First-principles data

Au₂SbTe [Amm2]
functional: MACE-MPA-0 (machine-learned potential)
remark: without LO-TO splitting
maximum zone-center phonon frequency (no LO-TO splitting): 137 cm⁻¹

Mg2Mn2SiGe [Imma]
functional: rev-vdW-DF2
remark: not the ground state
formation enthalpy: -0.22 eV/atom

Cu₃Rh [P6̄m2]
functional: HISS+SOC
calculated band gap E_g: 0.00 eV

LiNbO3-type zinc metastannate [R3c]
functional: PBEsol
lowest q = 0 optical phonon frequency ν_opt (minus sign if imaginary): 108.9 cm⁻¹

HfHgLaP₃ [P2₁/m]
functional: r2SCAN
remark: without LO-TO splitting
maximum zone-center phonon frequency (no LO-TO splitting): 359 cm⁻¹

Ag₂CaSiS₄ [I222]
functional: r²SCAN+D3(BJ)
cell volume per atom: 20.7 Å^3/atom

PbSiGe₆ [I4̄], under biaxial strain of +3% in the (001) plane, other dimensions fixed
functional: TASK
N(E) within ~0.2 eV of E_F: 0.007 states/eV per atom

Li4HgN2 [R-3m]
functional: r²SCAN50
calculated band gap E_g: 3.67 eV

Ba2ZnCuP2 [P-6m2]
functional: HSE06
remark: without LO-TO splitting
maximum zone-center phonon frequency (no LO-TO splitting): 289 cm⁻¹

Ga₅N₃As₂ [R3m], P = 5 GPa
functional: r2SCAN
volumetric change: -3.978 %

ZnAlCu₂Mg₈ [P422]
functional: r²SCAN+D3(BJ)
calculated band gap E_g: 0.00 eV

AlAuTi [Cmcm]
functional: EAM (force field)
remark: doubtful: it relaxed to a cell whose proportions differ from the given one's by over 8%
cell volume per atom: 17.9 Å^3/atom

InBaSb [P3m1]
functional: LDA
calculated band gap E_g: 0.35 eV

WSr₂CO₆ [P1̄]
functional: HISS
calculated band gap E_g: 3.31 eV

LiNaTe [P4/nmm]
functional: mBEEF
harmonic mean of the directional hole effective masses: 0.564 m0

TiBaP₂S₈ [P3̄]
functional: PBEsol
formation enthalpy: -0.86 eV/atom

rubidium orthoarsenate [P6₃]
functional: r2SCAN
bulk elastic modulus: 8 GPa

ZnHgBe₂Te₄ [P3m1]
functional: PBEsol
remark: doubtful
average ε_∞: 9.312
static refractive index n(0) averaged over directions: 3.051

Au₄Pd₂Sr [I4/mmm]
functional: PBEsol
bulk resistivity at room temperature: 11.9 μΩ·cm

AuSrP [P6̄m2]
functional: PBEsol
Θ_D (elastic): 259.5 K

SnPb₃SeTe₃ [P4/mmm], biaxially strained by +1% in the (001) plane
functional: PBEsol
cell volume per atom: 32.3 Å^3/atom

HfCa₆S₈ [Fm3̄m]
functional: r²SCAN+D3(BJ)
average electron effective mass: 0.55 m0

Al₂PtMo [P4/mmm], biaxially strained by -3% in the (001) plane
functional: PET-MAD-S 1.6 (machine-learned potential)
lowest q = 0 optical phonon frequency ν_opt (minus sign if imaginary): 125.2 cm⁻¹

W₃Hf₂ [R3̄m]
functional: PET-OMAD-S (machine-learned potential)
lowest q = 0 optical phonon frequency ν_opt (minus sign if imaginary): 115.5 cm⁻¹